Computed values

- tetragonal LiH2N (space group No. 113): RPA@r2SCAN formation energy -0.48 eV per atom [experiment: LiH2N (tetragonal, I-4): formation enthalpy = -180 kJ/mol]
- trigonal Sn3S3Se2Te (space group No. 156): rVV10 volume 25.8 Å³ per atom
- tetragonal TlCs4I4Cl (space group No. 79), +1.6% uniaxial strain along [100], other dimensions held: PET-OMAD-S (machine-learned potential) energy relative to the unstrained cell 0.858 meV/atom, uniaxial stress, positive in tension 0.329 GPa
- trigonal ordered Cs1.5Rb0.5NaAs (space group No. 156): HSE06 hybrid DFT volume 40.9 Å³ per atom
- Cu2PbSTeSe (space group P21): r2SCAN meta-GGA lowest optical phonon at the zone centre (negative if imaginary) 22.52 cm⁻¹
- triclinic Sn3Pb3Se2S4 (space group No. 1): HSE06 hybrid DFT calculated band gap 0.76 eV
- orthorhombic Al4NAs3 (space group No. 38), +2% biaxial strain in the (010) plane: PET-OMAD-S (machine-learned potential) volume 19.7 Å³ per atom
- tetragonal VMgSi (space group No. 129), at 4 GPa: DFT (PBEsol) lowest optical phonon at the zone centre (negative if imaginary) 182.0 cm⁻¹